Calculated properties

clean 2×1-reconstructed Si(001) surface containing rebonded SB steps, reaction PH3(g) → PH2* + H* (dissociative adsorption) at the two atoms of the upper terrace's last dimer (bare Si and bare Si), 4.73 nm² surface cell
functional: RPBE//r2SCAN+rVV10
remark: not checked against measurements; a bare dimer is flat rather than buckled in some state; the steps were kept buckled, though a level form with spins is lower in some methods
adsorption energy prior to reaction, negative for binding: -0.74 eV